First-principles data

LAK on r2SCAN geometries predicts that bromine-doped ZnTe (F-43m) with a dopant concentration of 2.8×10²⁰ atoms/cm³ (1.56% of the tellurium replaced) (neutral dopants in a periodic supercell, lattice constants fixed at the undoped r2SCAN+rVV10 values, without SOC) (remark: not checked against measurements) has a folding-corrected band slope dE/dk at the Fermi surface relative to the undoped band's of 0.98, a Bloch spectral weight of the unfolded band at the Fermi level EF of 96 %, a Br character of the band at the Fermi surface of 1.0 % and a host band weight on the substitution site before doping (at the Fermi surface) of 0.7 %.
DFT-r2SCAN gives BAs (F-43m) with 6.25% of the B atoms replaced by Sn (2.3×10²¹ cm⁻³) (non-SOC calculation, ordered array of neutral impurities, host at its undoped r2SCAN lattice constants) (remark: not checked against measurements) a folding-corrected band slope dE/dk at the Fermi surface relative to the undoped band's of 0.98, a Bloch spectral weight of the unfolded band at the Fermi level EF of 85 %, a Sn character of the band at the Fermi surface of 9.6 % and a host band weight on the substitution site before doping (at the Fermi surface) of 2.8 %.
LAK on r2SCAN geometries predicts that Zn2SnO4 (P4122) with Ta on 12.5% of the Sn sites (1.5×10²¹ cm⁻³) (periodic array of neutral dopants, at the undoped r2SCAN lattice, no spin-orbit coupling) (remark: not checked against measurements) has a folding-corrected band slope dE/dk at the Fermi surface relative to the undoped band's of 0.91, a Bloch spectral weight of the unfolded band at the Fermi level EF of 89 %, a Ta character of the band at the Fermi surface of 4.9 % and a host band weight on the substitution site before doping (at the Fermi surface) of 2.8 %.
LAK on r2SCAN geometries predicts that ZnO (P63mc) at a doping level of 1.2×10²¹ cm⁻³ (2.78% substitution of Zn by Ge) (neutral dopants in a periodic supercell, lattice constants fixed at the undoped r2SCAN values, 3m site symmetry, without SOC) (remark: not checked against measurements; another form is close in energy, and other methods may prefer it) has a folding-corrected band slope dE/dk at the Fermi surface relative to the undoped band's of 0.99, a Bloch spectral weight of the unfolded band at the Fermi level EF of 91 %, a Ge character of the band at the Fermi surface of 4.0 % and a host band weight on the substitution site before doping (at the Fermi surface) of 1.2 %.
LAK on r2SCAN geometries predicts that GaN (space group P63mc) with 1.39% Sc occupancy of the Ga sites (6.1×10²⁰ Sc atoms per cm³) (non-SOC calculation, ordered array of neutral impurities, host at its undoped r2SCAN lattice constants) (remark: not checked against measurements) has a conduction band velocity normalized to the undoped band's at the level one electron per dopant would reach (corrected for the dopant array's band folding) of 0.99, a spectral weight of the unfolded conduction band at the level corresponding to one electron per dopant of 99 %, a projection of the conduction band onto Sc atoms at the Fermi energy for one electron per dopant atom of 0.5 % and a projection of the pristine host conduction band onto the atom the dopant replaces, at the Fermi energy assuming one electron per dopant of 0.5 %.
HSE06 on r2SCAN+rVV10 geometries gives 2H-MoSe2 (P63/mmc) with O on 2.08% of the Se sites (6.7×10²⁰ cm⁻³) (bulk layered crystal, periodic array of neutral dopants, at the undoped r2SCAN+rVV10 lattice, no spin-orbit coupling) (remark: not checked against measurements) a conduction band velocity normalized to the undoped band's at the level one electron per dopant would reach (corrected for the dopant array's band folding) of 0.92, a spectral weight of the unfolded conduction band at the level corresponding to one electron per dopant of 85 %, a projection of the conduction band onto O atoms at the Fermi energy for one electron per dopant atom of 0.5 % and a projection of the pristine host conduction band onto the atom the dopant replaces, at the Fermi energy assuming one electron per dopant of 0.5 %.
LAK on r2SCAN geometries predicts that P-substituted beta-Ga2O3 (C2/m, Ga-site fraction 1.67%, dopant concentration 6.3×10²⁰ cm⁻³) (charge-neutral periodic doping, site bonded to 4 oxygen atoms, cell fixed to the undoped r2SCAN lattice, dopant site symmetry m, no spin-orbit interaction) (remark: not checked against measurements) has a folding-corrected band slope dE/dk at the Fermi surface relative to the undoped band's of 0.99, a Bloch spectral weight of the unfolded band at the Fermi level EF of 98 %, a P character of the band at the Fermi surface of 0.5 % and a host band weight on the substitution site before doping (at the Fermi surface) of 0.8 %.
TASK on r2SCAN geometries predicts that InP (F-43m) with 6.25% of the P atoms replaced by As (1.2×10²¹ cm⁻³) (neutral dopants in a periodic supercell, lattice constants fixed at the undoped r2SCAN+rVV10 values, without SOC) (remark: not checked against measurements) has a conduction band velocity normalized to the undoped band's at the level one electron per dopant would reach (corrected for the dopant array's band folding) of 1.01, a spectral weight of the unfolded conduction band at the level corresponding to one electron per dopant of 99 %, a projection of the conduction band onto As atoms at the Fermi energy for one electron per dopant atom of 2.4 % and a projection of the pristine host conduction band onto the atom the dopant replaces, at the Fermi energy assuming one electron per dopant of 2.9 %.
DFT-r2SCAN predicts that α-Ga2O3 (R-3c) with Ce on 3.12% of the Ga sites (1.3×10²¹ cm⁻³) (periodic array of neutral dopants, at the undoped r2SCAN lattice, no spin-orbit coupling) (remark: not checked against measurements; dopant states pin the Fermi level, so the carrier count is an estimate) has a conduction band velocity normalized to the undoped band's at the level one electron per dopant would reach (corrected for the dopant array's band folding) of 0.97, a spectral weight of the unfolded conduction band at the level corresponding to one electron per dopant of 89 %, a projection of the conduction band onto Ce atoms at the Fermi energy for one electron per dopant atom of 3.6 % and a projection of the pristine host conduction band onto the atom the dopant replaces, at the Fermi energy assuming one electron per dopant of 1.6 %.
DFT-r2SCAN predicts that the R3m phase of InGaZnO4 with titanium impurities occupying 4% of the zinc lattice sites (4.9×10²⁰ per cm³) (Ga/Zn layer-ordered crystal, periodic neutral dopants, pristine r2SCAN cell, no SOC) (remark: not checked against measurements) has a folding-corrected band slope dE/dk at the Fermi surface relative to the undoped band's of 0.98, a Bloch spectral weight of the unfolded band at the Fermi level EF of 97 %, a Ti character of the band at the Fermi surface of 0.5 % and a host band weight on the substitution site before doping (at the Fermi surface) of 0.3 %.
TASK on r2SCAN geometries gives silicon-doped AlSb (F-43m) with a dopant concentration of 5.4×10²⁰ atoms/cm³ (3.12% of the antimony replaced) (neutral dopants in a periodic supercell, lattice constants fixed at the undoped r2SCAN+rVV10 values, without SOC) (remark: not checked against measurements) a folding-corrected band slope dE/dk at the Fermi surface relative to the undoped band's of 0.99, a Bloch spectral weight of the unfolded band at the Fermi level EF of 98 %, a Si character of the band at the Fermi surface of 2.6 % and a host band weight on the substitution site before doping (at the Fermi surface) of 2.7 %.
DFT-r2SCAN predicts that carbon-doped AlSb (F-43m) with a dopant concentration of 5.4×10²⁰ atoms/cm³ (3.12% of the antimony replaced) (neutral dopants in a periodic supercell, lattice constants fixed at the undoped r2SCAN+rVV10 values, without SOC) (remark: not checked against measurements) has a folding-corrected band slope dE/dk at the Fermi surface relative to the undoped band's of 0.98, a Bloch spectral weight of the unfolded band at the Fermi level EF of 86 %, a C character of the band at the Fermi surface of 0.5 % and a host band weight on the substitution site before doping (at the Fermi surface) of 2.7 %.
TASK on r2SCAN geometries predicts that InGaZnO4 (R3m) with As on 11.1% of the Ga sites (1.4×10²¹ cm⁻³) (crystal with Ga and Zn in separate layers, periodic array of neutral dopants, at the undoped r2SCAN lattice, site symmetry m, no spin-orbit coupling) (remark: not checked against measurements; another form is close in energy, and other methods may prefer it) has a conduction band velocity normalized to the undoped band's at the level one electron per dopant would reach (corrected for the dopant array's band folding) of 0.90, a spectral weight of the unfolded conduction band at the level corresponding to one electron per dopant of 83 %, a projection of the conduction band onto As atoms at the Fermi energy for one electron per dopant atom of 3.2 % and a projection of the pristine host conduction band onto the atom the dopant replaces, at the Fermi energy assuming one electron per dopant of 2.1 %.
TASK on r2SCAN geometries predicts that germanium-doped AlAs (F-43m) with a dopant concentration of 6.8×10²⁰ atoms/cm³ (3.12% of the aluminum replaced) (non-SOC calculation, ordered array of neutral impurities, host at its undoped r2SCAN lattice constants) (remark: not checked against measurements) has a conduction band velocity normalized to the undoped band's at the level one electron per dopant would reach (corrected for the dopant array's band folding) of 0.98, a spectral weight of the unfolded conduction band at the level corresponding to one electron per dopant of 92 %, a projection of the conduction band onto Ge atoms at the Fermi energy for one electron per dopant atom of 7.6 % and a projection of the pristine host conduction band onto the atom the dopant replaces, at the Fermi energy assuming one electron per dopant of 1.7 %.
LAK on r2SCAN geometries gives tellurium-doped GaP (F-43m) with a dopant concentration of 7.7×10²⁰ atoms/cm³ (3.12% of the phosphorus replaced) (non-SOC calculation, ordered array of neutral impurities, host at its undoped r2SCAN lattice constants) (remark: not checked against measurements) a folding-corrected band slope dE/dk at the Fermi surface relative to the undoped band's of 1, a Bloch spectral weight of the unfolded band at the Fermi level EF of 92 %, a Te character of the band at the Fermi surface of 2.8 % and a host band weight on the substitution site before doping (at the Fermi surface) of 1.2 %.
DFT-r2SCAN gives Ga-doped Zn2SnO4 (P4122), 12.5% Ga_Zn, 3.1×10²¹ cm⁻³ (r2SCAN cell dimensions of the dopant-free crystal, periodic neutral dopants on 6-coordinate sites with O ligands, local point group 2, spin-orbit effects excluded) (remark: not checked against measurements; another form is close in energy, and other methods may prefer it) a folding-corrected band slope dE/dk at the Fermi surface relative to the undoped band's of 0.99, a Bloch spectral weight of the unfolded band at the Fermi level EF of 98 %, a Ga character of the band at the Fermi surface of 3.1 % and a host band weight on the substitution site before doping (at the Fermi surface) of 1.9 %.
TASK on r2SCAN geometries predicts that InN (P63mc) at a doping level of 2.0×10²¹ cm⁻³ (6.25% substitution of In by Sn) (non-SOC calculation, ordered array of neutral impurities, host at its undoped r2SCAN lattice constants) (remark: not checked against measurements) has a folding-corrected band slope dE/dk at the Fermi surface relative to the undoped band's of 1, a Bloch spectral weight of the unfolded band at the Fermi level EF of 95 %, a Sn character of the band at the Fermi surface of 4.6 % and a host band weight on the substitution site before doping (at the Fermi surface) of 2.4 %.
LAK on r2SCAN geometries gives GaN (P63mc) with Ca on 6.25% of the Ga sites (2.7×10²¹ cm⁻³) (periodic array of neutral dopants, at the undoped r2SCAN lattice, no spin-orbit coupling) (remark: not checked against measurements) a normalized valence-band group velocity (to the undoped band), corrected for dopant-superlattice folding, at the one-hole-per-dopant level of 0.86, a spectral weight remaining in the unfolded VB where the Fermi level would lie for one hole per dopant of 59 %, a Ca contribution to the valence band at the one-hole-per-dopant level of 1.2 % and an original-atom share of the valence band before doping at the one-hole-per-dopant level of 1.5 %.
HSE06 on r2SCAN geometries gives tin-doped AlP (F-43m) with a dopant concentration of 7.6×10²⁰ atoms/cm³ (3.12% of the aluminum replaced) (non-SOC calculation, ordered array of neutral impurities, host at its undoped r2SCAN lattice constants) (remark: not checked against measurements) a folding-corrected band slope dE/dk at the Fermi surface relative to the undoped band's of 0.98, a Bloch spectral weight of the unfolded band at the Fermi level EF of 97 %, a Sn character of the band at the Fermi surface of 6.5 % and a host band weight on the substitution site before doping (at the Fermi surface) of 1.7 %.
TASK on r2SCAN geometries gives cubic BN (F-43m) with a 1.56% Be fraction on the B sublattice (1.3×10²¹ cm⁻³) (non-SOC calculation, ordered array of neutral impurities, host at its undoped r2SCAN lattice constants) (remark: not checked against measurements) a folding-corrected band slope dE/dk at the Fermi surface relative to the undoped band's of 0.93, a Bloch spectral weight of the unfolded band at the Fermi level EF of 89 %, a Be character of the band at the Fermi surface of 1.7 % and a host band weight on the substitution site before doping (at the Fermi surface) of 0.2 %.
LAK on r2SCAN geometries predicts that cubic SrTiO3 (Pm-3m) with a 12.5% Hf fraction on the Ti sublattice (2.1×10²¹ cm⁻³) (non-SOC calculation, ordered array of neutral impurities, host at its undoped r2SCAN lattice constants) (remark: not checked against measurements; forms that distort the whole host were lower) has a conduction band velocity normalized to the undoped band's at the level one electron per dopant would reach (corrected for the dopant array's band folding) of 0.97, a spectral weight of the unfolded conduction band at the level corresponding to one electron per dopant of 95 %, a projection of the conduction band onto Hf atoms at the Fermi energy for one electron per dopant atom of 3.3 % and a projection of the pristine host conduction band onto the atom the dopant replaces, at the Fermi energy assuming one electron per dopant of 12 %.
DFT-r2SCAN predicts that aluminum-doped ZnSe (F-43m) with a dopant concentration of 3.4×10²⁰ atoms/cm³ (1.56% of the zinc replaced) (non-SOC calculation, ordered array of neutral impurities, host at its undoped r2SCAN lattice constants) (remark: not checked against measurements) has a folding-corrected band slope dE/dk at the Fermi surface relative to the undoped band's of 1, a Bloch spectral weight of the unfolded band at the Fermi level EF of 98 %, an Al character of the band at the Fermi surface of 1.3 % and a host band weight on the substitution site before doping (at the Fermi surface) of 0.7 %.
HSE06 on r2SCAN geometries predicts that α-Ga2O3 (R-3c) with In on 3.12% of the Ga sites (1.3×10²¹ cm⁻³) (periodic array of neutral dopants, at the undoped r2SCAN lattice, no spin-orbit coupling) (remark: not checked against measurements) has a conduction band velocity normalized to the undoped band's at the level one electron per dopant would reach (corrected for the dopant array's band folding) of 1, a spectral weight of the unfolded conduction band at the level corresponding to one electron per dopant of 99 %, a projection of the conduction band onto In atoms at the Fermi energy for one electron per dopant atom of 2.7 % and a projection of the pristine host conduction band onto the atom the dopant replaces, at the Fermi energy assuming one electron per dopant of 1.6 %.
HSE06 on r2SCAN geometries predicts that AlAs (F-43m) with S on 6.25% of the As sites (1.4×10²¹ cm⁻³) (periodic array of neutral dopants, at the undoped r2SCAN lattice, no spin-orbit coupling) (remark: not checked against measurements) has a folding-corrected band slope dE/dk at the Fermi surface relative to the undoped band's of 1.02, a Bloch spectral weight of the unfolded band at the Fermi level EF of 95 %, a S character of the band at the Fermi surface of 4.7 % and a host band weight on the substitution site before doping (at the Fermi surface) of 2.2 %.